- CaCdAsH [R-3m]: r2SCAN hole effective mass in the ab plane 0.29 m_e, hole mass parallel to the c-axis 3.0 m_e
- Mg14ZnCrO16 [Pmmm]: r²SCAN+U electron effective mass along a 0.87 m_e, conduction-band effective mass along c 11 m_e, electron effective mass along b 18 m_e
- BaLa2In2Se7 [Pbam]: r²SCAN+rVV10 K/G 1.88, speed of sound (longitudinal) 3.87 km s⁻¹, shear sound velocity 2.16 km s⁻¹, vm 2.40 km s⁻¹, Debye temp. 237 K, theoretical minimum κL 0.50 W/(m K)
- Tl6WO12 [R-3]: HSE06 computed VBM–CBM gap 1.37 eV
- Zr3NiN [Cmcm]: r2SCAN ε2^inter(0.5 eV) 42, ε2^inter(0.75 eV) 39, ε2^inter(1 eV) 29, ε2^inter(1.25 eV) 29, ε2^inter(1.5 eV) 28, ε2^inter(2 eV) 21
- Hf2Co2Ni5 [C2/m]: r2SCAN maximum spin moment within an atomic sphere 1.62 μ_B, energy of the most stable non-altermagnetic spin configuration with respect to the most stable altermagnetic one -135 meV per magnetic atom
- CuAu2InO6 [C2/c]: r²SCAN+rVV10 stiffness matrix element C44 14.4 GPa, stiffness matrix element C55 32.0 GPa, stiffness matrix element C66 67.0 GPa, stiffness matrix element C15 12.4 GPa, stiffness matrix element C25 7.0 GPa, stiffness matrix element C35 3.4 GPa
- ZrTaC2 [P4/mmm]: r2SCAN electron occupation of the 4d subshell per zirconium atom 2.8, electron occupation of the 5d subshell per tantalum atom 3.6, electron occupation of the 2p subshell per carbon atom 3.3, C 2p-band center vs. EF (occupied states) -3.99 eV
- HfNbMn [I4mm]: r2SCAN Hf 5d partial density of states at the Fermi level per eV per Hf atom 0.62, Nb 4d partial density of states at the Fermi level per eV per Nb atom 0.68, Mn 3d partial density of states at the Fermi level per eV per Mn atom 0.77
- Ni3Zn [I4/mmm]: r2SCAN stiffness matrix element C11 254 GPa, stiffness matrix element C12 154 GPa, stiffness matrix element C13 167 GPa, stiffness matrix element C33 246 GPa, stiffness matrix element C44 124 GPa, stiffness matrix element C66 112 GPa
- Ca2Ni4Ga3Si [P-4m2]: r2SCAN mean atomic volume 16.0 Å³ per atom
- CaScAuZn [P4mm]: r2SCAN main component Vzz of the EFG tensor at Ca -1.61 ×10²¹ V/m², EFG asymmetry parameter η at the Ca site 0.00, Ca NQCC (absolute value) 1.59 MHz, frequency of the uppermost Ca NQR line 0.341 MHz, main component Vzz of the EFG tensor at Sc 1.50 ×10²¹ V/m², EFG asymmetry parameter η at the Sc site 0.00